Simulation summary

[DFT-LDA] CuAl₇ (space group Cm, #8), In substituting for Al (next to 8 Al and 4 Cu), 1 in 42 (remark: doubtful: it includes the strain energy of another functional's geometry): substitutional energy = 0.6 eV
[BEEF-vdW] AgCuFe2O4 (space group P-6m2) (remark: doubtful: the moment doesn't fit the electron count, so bands are partly filled on this k-mesh): calculated gap between the highest occupied and lowest unoccupied levels = 0.000 eV
[DFT-LDA] BaMg₃ (space group P6₃/mmc, #194), (0001) slab, 5.4 Å film (remark: doubtful: it includes the strain energy of another functional's geometry): specific surface energy = 0.5 J m⁻²
[r²SCAN+D3(BJ)] Ta₂WVS₈ (space group Imm2, #44), neutral Ta vacancy defect, 24-atom cell, from the pure elements: formation enthalpy = 5.8 eV
[r2SCAN meta-GGA] L12 titanium trialuminide (space group Pm3̄m, #221), (111) slab, 11.4 Å film: E_vac − EF = 4.5 eV
[PBEsol+SOC] RuFe₂Al₃ (space group P4/mmm, #123): density of states within about 0.2 eV of the Fermi energy = 0.962 states/eV per atom, largest local magnetic moment (spin contribution) = 0.819 Bohr magnetons, magnitude of the largest atomic orbital magnetic moment = 0.047 Bohr magnetons
[HSE06+D3(BJ)] Nb6Si3S3Te2Se (space group P31m) (remark: doubtful: it includes the strain energy of another functional's geometry): enthalpy of formation = -0.6 eV per atom
[r2SCAN meta-GGA] Ag₂PbGeS₄ (space group Ama2, #40), neutral antisite Ge on the Pb sublattice, 32-atom cell, from the pure elements: formation enthalpy = 1.3 eV
[r2SCAN meta-GGA] Cs₂ScCoBr₆ (space group P3̄m1, #164), (101̄0) slab, 13.1 Å film: nearest-neighbor distance averaged over all atoms = 2.858 Å, z_max − z_min of the slab's atomic positions = 10.97 Å, separation of the closest pair of atoms = 2.603 Å
[PBEsol+D3(BJ)] ordered Hg₀.₅Zn₀.₅Se, thin (100)-oriented layer, about 11 Å thick ({10-10} on the underlying hexagonal axes): calculated energy gap = 1.1 eV
[r²SCAN+D3(BJ)-ATM] InSeS (space group P2₁/c, #14), neutral H interstitial, 24-atom cell, from the pure elements: formation enthalpy = 0.6 eV
[DFT (PBEsol)] Ta₂WMoC₄ (space group P3m1, #156): enthalpy of formation = -0.2 eV per atom
[MS-B86bl] UPS (space group P4/nmm, #129): density of states within about 0.4 eV of the Fermi energy = 1.433 states/eV per atom, spin polarization around the Fermi energy = 71.40 %, largest local magnetic moment (spin contribution) = 2.011 Bohr magnetons [measured: ordered moment = 1.6 μB (ZrSiS type, for U)]
[r2SCAN meta-GGA] Cs2Mn3Se4 (space group Ibam) (remark: not the ground state): calculated max. energy gap near EF = 1.370 eV, calculated gap between the highest occupied and lowest unoccupied levels = 1.370 eV
[DFT (PBEsol)] ZrAuGe₂ (space group P4/mmm, #123), neutral Zr vacancy defect, 32-atom cell: density of states within about 0.4 eV of the Fermi energy = 0.484 states/eV per atom
[r²SCAN+D3(BJ)] Sc2In3 (space group P4/m): enthalpy of formation = -0.5 eV per atom